GGA-PBEsol predicts that the band of the bend of SiH bonded to two Cl and Si (2 modes per cell) at the reacting site after the step SiH2Cl2(g) → SiHCl2* + H* (at two neighbouring top atoms (bare Si and bare Si)) on otherwise H-saturated Si(111) surface (computational cell 1.2 nm² in area) (remark: the product may have lower forms) has a harmonic wavenumber (intensity-weighted mean) of 721 cm-1.